We ran rev-vdW-DF2 on r²SCAN+rVV10 geometries on the reaction Si-O + HF → Si-F + H-O of one molecule with one Si-O bond in amorphous La2Si2O7 network (at one 1.63 Å bond picked for a low transition state, with the attacked Si bonded to 4 O, and the leaving O to 1 Si and 2 La at angles of 94° and 133° to the bond) (remark: the same calculation in r2SCAN+rVV10 missed its lab check on reaction energies; a learned potential made the glass; other bonds change too; the search is unsure in glasses with a metal; the molecule splits at another bond first; the attacked bond doesn't fully break) and found that its ΔE_rxn (vs. free molecule + empty glass, negative = favourable) is -0.41 eV. When the reaction Co(tmeda)Cl2* → Co(tmeda)Cl* + Cl* on Co/Si-terminated CoSi(100) precovered with 5.1 CH3 per nm² (1.56 nm² cell, tmeda: tetramethylethylenediamine) is calculated with RPBE//rev-vdW-DF2 (remark: the barrier may be too high, as the path starts above the reactants' lowest state; the reactant is unbound in this method, so this means little), the forward activation barrier from the adsorbed reactant is 1.08 eV. When Nb in hcp Ru at the symmetric tilt grain boundary with boundary plane (11-21) and rotation axis [1-100] (one solute atom per 0.84 nm²) is calculated with RPBE (remark: only its sign in r2SCAN was checked against measurements), the Δ(2γ_int) per solute atom in the Rice-Wang model, solute in the as-cleaved position (negative = embrittling) is -0.21 eV. When aqueous [Co(C8H4O4)(H2O)5] (octahedral, quartet, ligand bound by 1 carboxyl O; ligand, in any protonation state: phthalate) is calculated with B3LYP-D4/C-PCM with 12 explicit outer waters, the average Co–O(carboxyl) bond length is 2.073 Å, the d_avg(Co–OH₂) is 2.151 Å, the n_HB donated to outer-shell waters is 7 and the count of accepted hydrogen bonds from outer-sphere water is 8. When an unsupported (112) nanosheet comprising 8 cationic layers of t-Hf0.5Zr0.5O2 (P42/nmc) (indexed on a 3.6 × 3.6 × 5.2 Å cell, Hf and Zr in alternate planes, with 1 NH3 taken up on each face per 37 Å² cell) is calculated with r²SCAN+rVV10 (remark: not checked against measurements; it may have no barrier to the lower form; sensitive to the arrangement of H; only metastable), the cation interlayer distance d_7,8, counted from the higher-vacuum-level face is 1.660 Å. When the reaction OH* + EtOH → OEt* + H2O (surface group's replacement) on SiO2(101) (α-cristobalite, 4.9 single silanols/nm²) (1.63 nm² cell) is calculated with transition-state theory on HSE06-D3(BJ)//r²SCAN+rVV10 with a ωB97M-V cluster correction (remark: not checked against measurements), the log_10 r for barrier crossing from the gas phase (r in s⁻¹ per unoccupied site, p = 1 Torr, T = 100 °C) is -8.8, the log_10 r for barrier crossing from the gas phase (r in s⁻¹ per unoccupied site, p = 1 Torr, T = 200 °C) is -6.9, the log_10 r for barrier crossing from the gas phase (r in s⁻¹ per unoccupied site, p = 1 Torr, T = 300 °C) is -5.6, the log_10 r for barrier crossing from the gas phase (r in s⁻¹ per unoccupied site, p = 1 Torr, T = 400 °C) is -4.7, the lg(k/s⁻¹) for passage over the barrier from the adsorbed state at 100 °C is -7.2 and the lg(k/s⁻¹) for passage over the barrier from the adsorbed state at 200 °C is -3.1. When the reaction (CH3)2NNH2* → N(CH3)2* + NH2* on Mo(110) precovered with 4.5 N(CH3)2 per nm² (1.12 nm² cell) is calculated with harmonic transition-state theory on optB88-vdW//rev-vdW-DF2 (remark: the same calculation in rev-vdW-DF2 missed its lab check on clean surfaces' barriers; the layer rearranges into a higher form than its reference, and a lower one may exist; any barrier to entering the layer is left out; only an estimate, as no saddle converged; may be too fast, as any rise to the separated fragments isn't counted), the log₁₀ of the reaction probability per gas-surface collision at 300 °C, without blocking by the layer is -2.7. When Si–O bond cleavage in Si(OSiH3)(OH)2-OSiH3 (a cluster model of SiO2) by H3PO4 in aqueous solution (4 further explicit waters, etchant at 1 mol/L, associative path) is calculated with LC-ωPBE-D3(BJ)/SMD//B3LYP-D4 (remark: this method missed its lab check; in ωB97M-V/SMD it lies below a neighboring minimum, so is no barrier from that side), the Gibbs free energy of the second transition state (H transfer) relative to the separated reactants at 25 °C is 62.8 kJ/mol and the Gibbs energy ΔG of the Si–O bond-breaking transition state TS3 at 25 °C referenced to infinitely separated reactants is 66.4 kJ/mol. We ran optB88-vdW//rev-vdW-DF2 on the splitting of surface-bound SiH3N(CH3)2 into adsorbed SiH2N(CH3)2 and one hydrogen adatom on the silicon-terminated (111) face of CoSi2 precovered with 5.4 cobalt atoms per square nanometer (1.12 nm² cell) (remark: the same calculation in rev-vdW-DF2 missed its lab check on clean surfaces' barriers; the clean surface was searched harder than the layer; no saddle was found on the path; it binds differently on the clean surface; the clean surface's value is doubtful) and found that its change in peak energy of the proposed reaction pathway from the clean surface, both referenced to the gas phase is -2.30 eV. We ran r²SCAN on a free-standing 1.81 nm thick (112) film of NbAs (I41md) (16 atomic layers, unlike faces with the top one Nb-terminated) (remark: magnetic here, unlike the bulk, perhaps spuriously; functionals differ widely on its moments; another spin state competes; the density wasn't fully converged) and found that its max. site magnetic moment is 0.92 μ_B, its lowest site magnetic moment (largest moment taken as positive) is -0.03 μ_B and its sum of local magnetic moments per 32-atom cell is 1.96 μ_B. We ran ωB97X-D3(BJ) on the transition state of the gas-phase protolysis Pt(CH3)2(cod) + CH3CH2OH → Pt(CH3CH2O)(CH3)(cod) + CH4 (singlet path; cod: 1,5-cyclooctadiene) and found that its H···C separation in the nascent bond is 1.39 Å and its Mayer bond index for the forming H-C bond is 0.49. We ran r²SCAN+rVV10 on monoclinic (P21/c) ZrO2 with Sc on 12.5% of the cation sites and compensating vacancies on 3.12% of the O sites (clamped to the polar phase's (001) plane at +2% biaxial strain, in its own lowest orientation, one quasi-random Zr28Sc4O62 cell) and found that its unit-cell volume per cation site is 35.08 Å^3 and its half the trace of the in-plane stress tensor (tensile positive) is 0.0 GPa.